Task: estimate the PBEsol + Landauer transport result for Mg at a symmetric tilt GB (Σ11, GB plane (113), rotation axis [1-10]) in Mo (bcc) (on Mo sites, solute coverage 1.01 atoms/nm²) (remark: the same calculation in r2SCAN missed its lab check on pure metals' clean boundaries; may not be converged; the boundary changed form in its last relaxation).
Answer: RA_doped − RA_clean 0.032 fΩ m², specific resistance 0.848 fΩ m², mean electron reflection probability 51.7 % and area-normalized Landauer conductance 0.6090 ×10¹⁵ S/m²

Q: What does PBEsol + Landauer transport give for P substituting for Si at the (111) twin boundary in MnP-type NiSi (2.63 solute atoms per nm²) (remark: the same calculation in r2SCAN missed its lab check on pure metals' clean boundaries; may not be converged)?
A: The RA_doped − RA_clean is 0.040 fΩ m², the specific resistance is 1.51 fΩ m², the mean electron reflection probability is 48.3 % and the area-normalized Landauer conductance is 0.3208 ×10¹⁵ S/m².